DFT results

compound & symmetry & system & theory & remark & γ$_{surf}$ [J m⁻²] \\
\hline
InGaSb2 & P3m1 & (11-20) surface, 8.9 Å film & DFT (LDA) & - & 0.47 \\
(100) GeSiN$_{2}$O surface & P2$_{1}$, monoclinic & 14.4 Å film & PBE+D3(BJ) & doubtful: it includes the strain energy of another functional's geometry & 1.88 \\